HSE06 on r2SCAN geometries run on rutile-phase GeO2 (space group P42/mnm) with 4.17% of the Ge atoms replaced by Hf (1.5×10²¹ cm⁻³), periodically repeated neutral dopants, lattice constants fixed at the undoped r2SCAN values, no SOC (remark: not checked against measurements) finished: mean energy of the lowest Hf d level in the conduction band above the valence band edge = 6.10 eV, E_d,min − E_V for the lowest Hf d level in the conduction band = 6.10 eV, lowest CB-resonant Hf d band top above the valence-band top = 6.10 eV, filling of the lowest Hf d level in the conduction band = 0.0 %, percentage of the lowest Hf d level in the conduction band residing on Hf = 41 %